Calculated properties

Q: What does PBEsol on HSE06 geometries give for In-site Mo paired with F at an interstitial site (Mo_In–F_i) in bixbyite In2O3 (charge +1, spin 1/2, on the In site with 6 O at a mean 2.19 Å, about C1 symmetry, nucleus: In with 6 O at 2.17 to 2.31 Å, 3.75 Å from the atom with the most spin) (remark: the isotropic part lacks core polarization)?
A: The isotropic part of the ¹¹⁵In hyperfine interaction is 158 MHz and the axial hyperfine parameter b for indium-115 (with A∥ = a + 2b) is 3.67 MHz.

Q: What does PBEsol on HSE06 geometries give for In-site As (As_In) in InP (charge +1, spin 1/2, about Td symmetry, nucleus: In with 4 P at 2.55 to 2.56 Å, 4.93 Å from the atom with the most spin, mean of 6 alike) (remark: the isotropic part lacks core polarization)?
A: The isotropic part of the ¹¹⁵In hyperfine interaction is 5.67 MHz and the axial hyperfine parameter b for indium-115 (with A∥ = a + 2b) is 0.14 MHz.